Simulation summary

Compound  Space group  System  Method  Remark  Result
BN  F-43m  Si on B's site next to Si on B's site, charge +1, spin 1/2, about C2v symmetry, nucleus: N with 2 B at 1.52 Å and 2 Si at 1.71 Å, 1.71 Å from the atom with the most spin  DD-PBE0 on HSE06 geometries  -  a_iso(¹⁴N) 40.4 MHz; dipolar hyperfine coupling T of ¹⁴N (A∥ = A_iso + 2T) 4.32 MHz; C_Q(¹⁴N) -0.93 MHz; Voronoi spin population of the atom 0.089 electrons
the reaction RuCl2(CO)3* → RuCl(CO)3* + Cl* on Al/Ru-terminated RuAl(110)  -  -  rev-vdW-DF2  this method puts whole depositions too far uphill  surface reaction energy ΔE, each adsorbate in its own cell -0.77 eV
reaction of HF with Ga(OH)₂(H₂O)–AsH₂ (model compound for GaAs) that cleaves the Ga–As linkage in aqueous solution  -  1 extra explicit water, etchant concentration 1 mol dm⁻³, route on which the metal binds the new group first  ωB97M-V/SMD//B3LYP-D4  this method missed its lab check; the metal has fewer neighbors than in many solids, so may react far more easily than its film; the metal may hold too few waters; ωB97M-V's barriers on metals are below measured ones  largest free energy barrier at 25 °C measured from the reactants or any preceding minimum 75.7 kJ mol⁻¹; log10 of the reaction rate per bond in 1/s from the Eyring equation at 25 °C with 1 M etchant -0.5
product complex of the gas-phase ligand exchange Nb((CH3)3CN)(N(CH3)2)3 + SiH(CH3)3 → NbH((CH3)3CN)(N(CH3)2)2 + Si(CH3)3(N(CH3)2)  -  spin-zero state  PBE0-D3(BJ)//ωB97X-D3(BJ)  not checked against measurements  relative enthalpy at 298 K (vs. separated reactants) 2.2 kJ mol⁻¹
a-Al₂O₃ on a-InGaZnO₄  -  Ga atom (bonded to 3 O at 1.80 to 1.82 Å and 1 S at 2.25 Å; bonded to the added S; 1.0 Å into the amorphous InGaZnO4 from the interface) at an O vacancy with added S (charge 0; 1.6 Å into the amorphous InGaZnO4 from the interface) in a stack  HSE06  one small model of the interface  ground-state intrinsic atomic orbital (IAO) charge on the gallium atom 1.00 e
interstitial H in amorphous In-Sn-Zn oxide (In:Sn:Zn = 1:1:1)  -  150-atom sample no. 5  HISS  a learned potential made the glass; the activation energy is too high, to judge by measurements on In-Ga-Zn oxides  macroscopic migration barrier, highest saddle on the easiest long-range path minus deepest-site energy, q = +1 1.67 eV
free-standing ZrO₂ slab (parent phase: tetragonal P42/nmc, orientation: (110), cation layers: 2)  -  3.6 × 3.6 × 5.2 Å cell setting, bare surfaces, lateral lattice parameters relaxed, areas from the unrelaxed slab  r2SCAN on r2SCAN+rVV10 geometries  not checked against measurements  parent-crystal ΔE vs. bulk monoclinic (P21/c) 79.8 meV per cation
baddeleyite-type hafnium oxide  -  Zr–Ti complex (ZrHf–TiHf), net charge 0 e  r2SCAN  such values missed their lab check, which had only other elements  Hf 4f binding energy shift relative to defect-free bulk in the initial-state approximation (single atom 2.7 Å from the defect centre) 0.03 eV; Hf 4f binding energy shift relative to defect-free bulk in the initial-state approximation (single atom 3.9 Å from the defect centre) -0.07 eV; Hf 4f binding energy shift relative to defect-free bulk in the initial-state approximation (single atom 4.1 Å from the defect centre) 0.11 eV
β-Si₃N₄(0001) (OH: 6.0 nm⁻², NH: 6.0 nm⁻²)  -  band of the bend of OH bonded to Si (2 modes per cell) at the reacting site before the step O-H* + SiMe3(NMe2) → O-SiMe3* + HNMe2, A_cell = 1.5 nm²  r2SCAN+rVV10  not checked against measurements  infrared intensity I_⊥ (per cell, field perpendicular to the surface plane) 52 km/mol
amorphous SiO₂ with 4.1 OH/nm²  -  band of the antisymmetric C-H stretch of CH3 bonded to N (the lower in wavenumber of 2 such; 2 modes per cell) at the reacting site before the step (O)2Hf(NEtMe)2* + H2O → (O)2Hf(NEtMe)(OH)* + HNEtMe (earlier: Hf(NEtMe)4 binds at O-H and loses NEtMe as HNEtMe, then the grafted group loses NEtMe as HNEtMe to another O-H), A_cell = 1.5 nm²  r2SCAN+rVV10  one small patch, and a learned potential made the glass  ⟨d⟩ of the stretching bonds 1.100 Å; Cartesian force constant of the bonded pair projected onto the bond axis 27.7 eV/Å²
stibnite Sb2S3  Pnma  interstitial Zn, with the pure elements as reservoirs  r2SCAN+rVV10 with HSE06 band edges  a lower state may be missing; not checked against measurements  defect formation energy with E_F halfway between the VBM and CBM -0.55 eV; stable charge state q at midgap E_F 2 e
fluorinated In₂O₃(111) surface of the bixbyite phase at a F coverage of 3.4 nm⁻²  -  reaction In* + 3 F* + 3 HI(g) → In vacancy + InI3(g) + 3 HF(g) at a top In atom (originally bonded to 3 O and 3 F), A = 1.78 nm² per surface cell  RPBE//r2SCAN+rVV10  r2SCAN+rVV10 missed its lab check on which materials etch  overall reaction energy, normalized per atom removed 1.20 eV
transition state of the gas-phase reaction Hf(CH3)2Cp2 + Si(CH3)(OSiH3)3 → Hf(CH3)3Cp + Si(OSiH3)3(cyclo[CHCHCHCHCH])  -  singlet path; second reactant: a molecular model of a methyl; surface modeled: a low-k organosilicate  ωB97X-D3(BJ)  -  forming Si–C bond length 1.89 Å; Mayer bond order of the forming Si-C bond 0.98
ZrSiO4  I41/amd  Y on Zr's site next to Y on Zr's site, in its lowest form at each charge  HSE06  the pair may not be bound; not checked against measurements  P_min (q = -2, E_F at VBM), lowest principal value of the elastic dipole tensor P_ij (P > 0 for expansion) 24.1 eV; second-largest principal value of the elastic dipole tensor P_ij at q = -2 with the Fermi level at the valence band edge (positive sign for expansion) 24.2 eV; P_max(q = -2, E_F = E_VBM), largest eigenvalue of the elastic dipole tensor (positive = expansion) 27.8 eV
1T-TiS₂ monolayer, free-standing, with one top-side S point vacancy and one Zr atom  -  -  HSE06+rVV10 on r2SCAN+rVV10 geometries  the same calculation in r2SCAN+rVV10 missed its lab check; the atom pulls one of the sheet's from its place  energy at the top of the pass-through barrier, relative to the atom far from the sheet -5.09 eV; transition-state energy for passing through the sheet, relative to an adatom on the pristine sheet 1.08 eV
bare Mo(110)  -  band of the C-H stretch of CH2 bonded to C and two Mo (the lower in wavenumber of 2 such; one mode per cell) at the reacting site after the step Et* → CH2=CH2* + H* (earlier: Et is adsorbed alone), 1.1 nm² cell  rev-vdW-DF2  not checked against measurements; the product may have lower forms  infrared intensity I_⊥ (per cell, field perpendicular to the surface plane) 0.1 km/mol
2×1-reconstructed (100) face of silicon with each row consisting of identically oriented OH–Si–Si–H dimers  -  band of the antisymmetric deformation of CH3 bonded to N (mixed with the antisymmetric deformation of CH3 bonded to C; the lower in wavenumber of 2 such; 3 modes per cell) at the reacting site after the step O-H* + Hf(NEtMe)4 → O-Hf(NEtMe)3* + HNEtMe, A_cell = 1.2 nm²  PBEsol  not checked against measurements; the product may have lower forms  infrared intensity I_⊥ (per cell, field perpendicular to the surface plane) 6.3 km/mol
Ni(iPr-amd)2 adsorbed on Al/Ni-terminated NiAl(110) precovered with 1.8 CH3CH(CH2)CH3 per nm²  -  1.64 nm² cell, iPr-amd: N,N'-diisopropylacetamidinate  rev-vdW-DF2  -  smallest bond length between Ni of the adsorbate and Al of the surface 2.69 Å; minimum Ni(ads)-Ni(surf) bond distance 2.69 Å; smallest bond length between N of the adsorbate and Al of the surface 1.99 Å; max. C-C bond length (adsorbate) 1.54 Å; longest Ni–N bond in the adsorbed species 2.11 Å; longest C–N bond in the adsorbed species 1.52 Å
4H-silicon carbide  -  Be dopant on a C site (BeC), 4H host, defect of charge +2 at the C site having 4 Si atoms 1.89 Å away  r2SCAN  -  Bader charge of one Si atom 3.0 Å from the defect center 2.74 e; Bader charge of one C atom 3.1 Å from the defect center -2.68 e; mean QTAIM charge q(C) of 2 atoms 3.2 Å from the centre of the defect -2.70 e; Bader charge of one C atom 3.3 Å from the defect center -2.72 e; Bader charge of one C atom 3.7 Å from the defect center -2.64 e
ScAl  Pm-3m  Au migration by the vacancy mechanism, on Al's site, paired with a vacancy of Al  r2SCAN  -  Bader charge on Au at the saddle point -2.14 e; magnetic moment of Au at the transition state 0 Bohr magnetons; relaxation volume at the saddle point 10.0 Å³; minimum Au-Sc distance at the transition state 2.84 Å; minimum Au-Al distance at the transition state 3.09 Å
O vacancy with one H inside, in amorphous InScO (cation ratio In:Sc = 5:1)  -  site-averaged, E_F at the CBM, relative to ½O₂ and ½H₂  r2SCAN  a learned potential made the glass; not checked against measurements; some of its traps are shallow in r2SCAN, and may ionise in a larger cell; at some sites another trap is over 1 eV lower  energy required to form the defect in charge state -1 5.25 eV
*N₂H₄ → *NH₂NH + *H on Ir(211) predosed with fluorine to 12.8 atoms nm⁻²  -  lateral cell area: 1.09 nm²  harmonic transition-state theory on RPBE//rev-vdW-DF2  the layer rearranges into a higher form than its reference, and a lower one may exist  log10 of the forward rate constant in s⁻¹ at 200 °C -3.3; log10 of the forward rate constant in s⁻¹ at 300 °C -0.4; log10 of the forward rate constant in s⁻¹ at 400 °C 1.6
gas-phase protolysis Co(Me-amd)2 + HI → Co(Me-amd)I + HMe-amd  -  HMe-amd: N,N'-dimethylacetamidine, Me-amd: N,N'-dimethylacetamidinate  collision theory for hard spheres 5 Å across  not checked against measurements; no saddle was found, and the real rate may be far lower  decadic logarithm of an upper limit on the reaction rate constant in cm³ per molecule per second at 100 °C in the high-pressure limit -9.6; decadic logarithm of an upper limit on the reaction rate constant in cm³ per molecule per second at 200 °C in the high-pressure limit -9.6; decadic logarithm of an upper limit on the reaction rate constant in cm³ per molecule per second at 300 °C in the high-pressure limit -9.5; decadic logarithm of an upper limit on the reaction rate constant in cm³ per molecule per second at 400 °C in the high-pressure limit -9.5
substitutional nitrogen (N_O) with additional fluorine near the a-SiO₂/a-InGaZnO₄ heterointerface  -  z = 6.5 Å into amorphous InGaZnO₄, with z = 0 at interface 1  HSE06  one site in one model  net spin magnetic moment in charge state +4 0.00 Bohr magnetons
wurtzite aluminum nitride  P6₃mc  Zn–Ga complex (ZnAl–GaAl), charge 0, spin 1/2, about Cs symmetry, nucleus: Ga with 4 N at 1.94 to 1.95 Å, part of the defect, 4.9 Å from the atom with the most spin  DD-PBE0 on HSE06 geometries  the isotropic part lacks core polarization  isotropic hf interaction constant a of ⁶⁹Ga -11.2 MHz; ⁶⁹Ga anisotropic hyperfine parameter b (A∥ = a + 2b) 3.14 MHz
gaseous Te(OiPr)2  -  name: diisopropoxotellurium  ωB97X-D3(BJ)  -  Hirshfeld atomic charge of Te 0.31 e; Hirshfeld charge on each isopropoxo ligand -0.15 e
rearranged form of fluorinated β-Ga2O3(010), with terminal F and bridging F  -  recoil ejection of F from the surface, T = 0 K, cell area A = 1.37 nm², outward recoil ⊥ surface, F bound to 2 substrate Ga atoms, height −0.31 Å relative to the topmost atom  r2SCAN+rVV10 on r2SCAN geometries  not checked against measurements  energy to remove a neutral F atom to infinity without relaxation 6.42 eV
the reaction ZnI* → Zn* + I* on Cu(111)  -  -  rev-vdW-DF2  this method missed its lab check; an adsorbate has partly split; no saddle was found on the path  ΔE_max of the proposed path vs. adsorbed reactant 0.00 eV
HZO (HfZrO₄)  Pc  Sr–Mg complex (SrHf–MgHf), polar orthorhombic phase, Hf and Zr in alternate (001) planes, charge -1, spin 1/2, about C1 symmetry, nucleus: O with 1 O at 1.33 Å, 1 Mg at 2.04 Å, 1 Sr at 2.42 Å and 1 Zr at 2.50 Å, 1.33 Å from the atom with the most spin  PBEsol on HSE06 geometries  this charge is never the stable one; the sign means little, as η is near 1  ¹⁷O NQCC -14.4 MHz
orthorhombic (Pca2_1) Hf₀.₅Zr₀.₅O₂(001) ferroelectric capacitor with W(110) electrodes at zero bias  -  8 cation planes thick, ordered alloy, bcc W strained to fit the film, abrupt single-domain model, polarization counted from cubic fluorite, with Hf in place of all the outermost cations at its top interface, polarized away from the top interface  LDA on r2SCAN+rVV10 geometries  not checked against measurements  ΔΦ_Bn (top interface, vs. stoichiometric interface) -0.07 eV
ceria (CeO₂)  -  Cr dopant on a Ce site (CrCe)  r2SCAN  -  Bader charge of the Cr atom in charge state +2 2.26 e; Bader charge of the Cr atom in charge state 0 2.01 e
cubic SrTiO3 (Pm-3m) with H on 4.17% of the O sites (2.1×10²¹ cm⁻³)  -  periodic array of neutral dopants, at the undoped r2SCAN lattice, no spin-orbit coupling  TASK on r2SCAN geometries  not checked against measurements  dopant-induced energy shift of the lowest-lying state split from the valence-band edge -0.559 eV; spectral weight carried by the lowest component of the split valence band maximum 9 %; doping shift ΔE_v of the second-lowest-energy component of the split VB edge -0.071 eV; SW of the 2nd-lowest VBM sublevel 37 %; doping-induced shift of the third-lowest split valence band edge level -0.012 eV; third-lowest split VB-edge level spectral weight 33 %